{"formula": "low-density non-crystalline InGaZnO4 (mass density 5.24 g/cm³)", "case": "O atom (bonded to 3 In and 1 Ga; to 3 In without the defect; 3.94 Å from the defect) at interstitial H (charge -1; as a hydroxyl; nearest metals Zn at 2.5 Å, In at 2.7 Å, In at 2.9 Å, Zn at 3.0 Å and In at 3.4 Å)", "xc": "LAK on r2SCAN geometries", "remark": "such values missed their lab check; a learned potential made the glass; the structure isn't a minimum in HSE06; it may ionize in a larger cell; metals trap two of the electrons, and in HSE06 such forms are almost never as stable as charge +1", "C_Q(¹⁷O) [MHz]": 1.70}